amorphous InGaZnO₄, In atom (with a share of the trapped electrons; neighbours O at 2.08, 2.11, 2.12 and 2.63 Å; nearest metal In at 2.68 Å; 3.21 Å from the defect) at interstitial H (charge -1; as a hydroxyl; nearest metals Ga at 2.5 Å, Zn at 2.7 Å, In at 3.0 Å, In at 3.2 Å and Zn at 3.6 Å)
functional: HSE06 on r2SCAN geometries
remark: such values missed their lab check, which had only other elements; a learned potential made the glass; metals trap two of the electrons, and in HSE06 such forms are almost never as stable as charge +1; includes a lasting rearrangement of the glass; the sign means little, as η is near 1
quadrupole coupling constant C_Q of ¹¹⁵In: 226 MHz
quadrupolar asymmetry: 0.94